First-principles data

MACE-MPA-0 (machine-learned potential) predicts that Mo2 N1 Ta1 [C2/m, #12] (in the TaV₂N lattice) has a lowest optical phonon frequency at Γ (imaginary shown as negative) of 143.2 cm⁻¹.
PBEsol predicts that Ag2 Pd1 Y3 [P4/mmm, #123] has a DOS within ~0.2 eV of EF of 0.720 states/eV per atom, a Hill-averaged shear modulus GH of 30.73 GPa, an aggregate Young's modulus Y (VRH) of 82.06 GPa, an elastic constant C11 of 116.3 GPa, an elastic constant C12 of 69.14 GPa and an elastic constant C13 of 64.97 GPa.
LDA (VWN) predicts that Bi1 Cu1 O4 [Cmmm, #65] has a DOS within ~0.2 eV of EF of 0.401 states/eV per atom.
r2SCAN gives As1 O10 P1 Ta2 [P4̄m2, #115] a largest normal-mode wavenumber at the simulation cell's Brillouin-zone center of 1096 cm⁻¹.